Compound, Space group, Case, Functional, Remark, Result
SnInAg5, "C2/c, monoclinic", -, GGA-PBEsol, -, density of states within about 0.4 eV of the Fermi energy 0.255 states/eV per atom
Ga2SSeTe, Cm, -, r²SCAN, -, formation energy per atom -0.60 eV per atom
CuMo, "P4/mmm, tetragonal", "(110) slab, 7.2 Å thin film", r2SCAN+rVV10, -, density of states within about 0.2 eV of the Fermi energy 0.833 states/eV per atom
Ga5NPAs3, "Cm, monoclinic", "(010) slab, 7.6 Å thin film", SG4, -, electron affinity (EA) 3.72 eV
FeCo, -, "slab model of the (110) surface, approximately 8 Å thick, with Ru on the outermost Fe sites", WC, -, density of states within about 0.2 eV of the Fermi energy 0.982 states/eV per atom; spin polarization near the Fermi level -31.53 %; maximum local spin moment 2.781 μB
H3SBr, "R3m, rhombohedral", -, DFT-LDA, doubtful: it relaxed to a cell whose proportions differ from the given one's by over 8%, bulk modulus B0 22 GPa
InZnPtZr, "F-43m, cubic", "(110) slab, 9.3 Å thin film", HSE, doubtful: it includes the strain energy of another functional's geometry, E_surf 1.04 J/m²
Mg2SnSiAs4, I-4, "(100) surface, 12.0 Å film", GGA-PBEsol, -, E_surf 0.75 J/m²